Calculated properties

| Formula | Space group | Functional | Remark | Mixing enthalpy with respect to Fm-3m IrIn2 and Fm-3m CuIn2 [meV/atom] |
|---|---|---|---|---|
| tetragonal CuIrIn4 | P4/mmm, No. 123 | r²SCAN+D3(BJ)-ATM+SOC | doubtful | -6.834 |